First-principles data

[HSE06 hybrid DFT] RuN2 (Pnnm), at 9 GPa: mean atomic volume = 9 Å^3/atom
[PET-OMAD-S (machine-learned potential)] orthorhombic GaAlAsN (Pmc2₁, no. 26) (remark: without LO-TO splitting): top zone-centre optical mode = 542 1/cm